Computed values

We ran RPBE on ordered In0.5Ga0.5Sb [R-3m] and found that its electronic density of states near the Fermi level (within about 0.2 eV) is 0.595 states/eV per atom and its average electron speed at the Fermi level is 8.737 10⁵ m/s.
When CsGaSeTe [Fmmm] is calculated with PBEsol, the average volume per atom is 33.1 Å3/atom.
When BeZnSeTe [P3m1] (-0.75% biaxial strain in the (0001) plane) is calculated with PBE+D3(BJ), the average volume per atom is 21.9 Å3/atom.
When rutile PbO2 (+1.6% uniaxial strain along [110]) is calculated with PBE (remark: doubtful), the lowest zone-center optical phonon frequency (negative if imaginary) is 40.22 1/cm.
When Al6Sb5As [Pm] (+3% uniaxial strain along [100], other dimensions held) is calculated with PET-MAD-S 1.6 (machine-learned potential), the elastic strain energy is 7.885 meV/atom and the uniaxial stress (+ tensile, − compressive) is 2.864 GPa.
We ran PBE on SnGeSi4As8 [Pm] and found that its electronic density of states near the Fermi level (within about 0.4 eV) is 0.266 states/eV per atom.
We ran LDA (VWN) on hexagonal Gd2O3 (+0.5% biaxial strain in the (0001) plane) and found that its largest single-site spin moment (m_max) is 6.875 μB.
When AgCuAl3 [P3m1] (-2.4% biaxial strain in the (0001) plane, other dimensions held) is calculated with PET-OMat-S (machine-learned potential), the elastic strain energy is 13.46 meV/atom and the average in-plane stress (σxx + σyy)/2 (tensile > 0) is -5.802 GPa.
When Mn6FeNi [Pm-3] is calculated with SevenNet-l3i5 (machine-learned potential), the bulk modulus B0 is 215 GPa.
We ran r²SCAN+SOC on a 2D slab of Cu2SO4 and found that its mean 2D Young's modulus is 34.91 N/m.
When Pb5CdTe6 [C2/m] (+4.5% uniaxial strain along [010]) is calculated with HSEsol, the theoretical lowest direct bandgap is 1.255 eV.
We ran PBE on wurtzite ZnS [P63mc] (-1% biaxial strain in the (10-10) plane) and found that its c lattice constant is 6.244 Å, its ρ is 4.053 g/cm³, its nearest-neighbor distance averaged over all atoms is 2.348 Å, its minimum distance from Zn to its nearest neighbors is 2.348 Å, its longest Zn bond length in the first coordination shell is 2.354 Å and its out-of-plane strain normal to (10-10) is 0.806 %. In the lab, unstrained ZnS (wurtzite 2H, P63mc) shows a density of 4.09 g/cm³ (X-ray density). In the lab, unstrained ZnS (wurtzite, P63mc) shows a = 3.82, c = 6.238 Å.